DFT results

Q: What does PET-OMat-S+D3(BJ) (machine-learned potential) give for InGa5P6 [Cm] (-1.5% biaxial strain in the (001) plane)?
A: The cell volume per atom is 20.7 A^3/atom.

Q: What does HSE06@PBE give for a sheet of In$_8$Te$_2$Se$_5$S (-3% in-plane uniaxial strain perpendicular to the shortest lattice vector)?
A: The calculated lowest direct band-gap energy E$_{dir}$ is 2.423 eV.